Simulation summary

dried amorphous SiO2 substrate with exposed, strained silicon sites and 1.4 × 10¹⁴ free OH groups per cm², surface O atom (bonded to H and Si, and to Hf of the adsorbate; 0.2 Å below the adsorbate-free surface's top heavy atom) beside intact adsorbed HfF4, surface coverage 0.69 nm⁻²
functional: PBEsol ΔSCF on r²SCAN+rVV10 geometries
remark: its lab check passed, but had no case like this; one small patch, and a learned potential made the glass; the surface is metastable, as it has a lower form; partly dissociated, with a bond stretched by over 18%; at best metastable, as a reacted form is lower
O 1s binding energy (referenced to the vacuum level of the adsorbate-free surface, calibrated to one measured line): 539.70 eV
E_B(O 1s) − E_B(substrate O 1s): 1.53 eV